crystal, symmetry, case, theory, remark, step-step repulsion coefficient A (in an energy per length of A/w² for terraces of width w) [meV Å]
WSi2, -, "step edge parallel to [3-31] between (110) terraces, C11b, (1×1), step height one layer", r2SCAN+rVV10 on rescaled PBEsol geometries, not checked against measurements; fitted to a few narrow terraces, 561
Ni, No. 225, "non-close-packed step running along [11-2] on the (111) surface, 1 ML high, unreconstructed", DFT (PBEsol), not checked against measurements; fitted to a few narrow terraces, 146